monoclinic CsCO₂N₅ (C2/c)
functional: r2SCAN
hole effective mass along [100]: 38 mₑ
hole effective mass along [010]: 49 mₑ

rhombohedral niobium disulfide (NbS₂) (R3̄m)
functional: r²SCAN+rVV10
average volume per atom: 19.7 Å3/atom